| Crystal | Space group | System | Functional | Energy relative to the unstrained cell [meV/atom] | Uniaxial stress, positive in tension [GPa] |
|---|---|---|---|---|---|
| Si4C3Ge | I-42m | +0.5% uniaxial strain along [110] | vdW-DF3-opt2 | 0.285 | 1.560 |